Task: estimate the r²SCAN+rVV10 result for the reaction Al-O + H2 → Al-H + H-O of one molecule with one Al-O bond in amorphous LaAlO3 (at one 1.76 Å bond picked as typical, with the attacked Al bonded to 4 O, and the leaving O to 2 Al and 1 La at angles of 113° and 125° to the bond, in the product) (remark: a learned potential made the glass; other bonds change too; the attacked bond doesn't fully break).
Answer: distance between the attacked Al and the leaving O 1.87 Å, Al···H separation of the attacked centre and the guest molecule's attacking atom 1.88 Å, distance between the molecule's attacking and transferred hydrogen atoms 2.22 Å and O(leaving)–H(transferred) distance 1.02 Å